| crystal | space group | system | theory | remark | result |
|---|---|---|---|---|---|
| ZnIn2MnO6 | R3 | Si substituting for In (site 1 of 2), 1 in 8 | DFT-PBEsol | - | cell spin magnetic moment 11 Bohr magnetons; max. atomic spin moment m_s 2.357 Bohr magnetons |
| hexagonal cesium tetrafluoroaluminate | - | substitutional Sn impurity at the Al site (Sn(Al)), 1 in every 6 substituted | DFT-PBEsol | - | cell spin magnetic moment 1 Bohr magnetons; max. atomic spin moment m_s 0.227 Bohr magnetons |
| LaSnSe | I4/mmm | neutral antisite Sn on the Se sublattice (Sn(Se)), 30 atoms per supercell, pure elements as reference | r²SCAN+SOC | doubtful: it includes the strain energy of another functional's geometry | defect formation enthalpy ΔH_f 2.1 eV |
| CaPt₆B₂ | P-31m | neutral C interstitial (Cᵢ), 27 atoms per supercell, pure elements as reference | PET-MAD-S 1.6 (machine-learned potential) | - | defect formation enthalpy ΔH_f 2.4 eV |
| CdO (cadmium oxide) | I4/mcm | (101) surface plane, 8.0 Å thick | DFT-HSE06 | - | ⟨d_NN⟩ 2.113 Å; separation of the film's two opposite outermost atomic planes 6.511 Å; closest atom–atom distance 2.006 Å |
| Li₂HgSiSe₄ | I-42m | - | DFT-r2SCAN | - | cell length a 5.771 Å; lattice parameter c 11.53 Å |
| CsK₂I₂Br | Cmmm | - | DFT-r2SCAN | - | conduction-band effective mass 0.38 m_e |
| RhPt₃ | I4/mmm | (100) surface plane, 9.7 Å thick | DFT-r2SCAN | - | near-Fermi-level density of states (DOS, window half-width ≈ 0.2 eV) 1.749 states/eV per atom |